DFT results

* Bi2Al4O9 in Pbam, Ti substituting for Al (6-fold site), 1 in 8: DFT-PBEsol computed widest gap near the Fermi level 2.564 eV, computed gap between filled and empty levels 0.000 eV
* Cs1 I2 K2 O1 Rb1 in I4mm, No. 107, Cs_Rb⁰ center, 35-atom cell, from the pure elements: r2SCAN+D3(BJ) defect formation energy -0.1 eV
* Co1 Ni2 Si3 V3(112̄0) surface in P3m1, No. 156, 3.7 Å film: r2SCAN+rVV10 (remark: doubtful: the run may have ended in a false, metastable or unconverged electronic or spin state) density of states within about 0.2 eV of the Fermi level 0.653 states/eV per atom, spin polarisation near the Fermi level 37.87 %, largest spin moment on one atom 2.196 μB
* MgLa2HfO6 in P21/c: DD-r2SCANH computed widest gap near the Fermi level 7.172 eV, computed gap between filled and empty levels 7.172 eV
* Sr4Cr3O10 in I4/mmm, S substituting for O (site 4 of 4), 5% S: DFT-r2SCAN (remark: not the ground state) density of states within about 0.4 eV of the Fermi level 0.352 states/eV per atom, spin polarisation near the Fermi level 98.15 %, net spin moment of the cell 12 μB, largest spin moment on one atom 1.913 μB
* NiPS in Pca21, (010) surface, 11.0 Å film: r2SCAN+rVV10 work function 5.2 eV
* Ca3Rh8In in R3m, Pt substituting for Rh (site 2 of 4), 1 in 32: BEEF-vdW density of states within about 0.4 eV of the Fermi level 0.998 states/eV per atom
* Fe3 Ni2 Pt1 in P4/mmm, No. 123: SevenNet-0 (machine-learned potential) lowest optical phonon at the zone centre (negative if imaginary) 59.34 cm⁻¹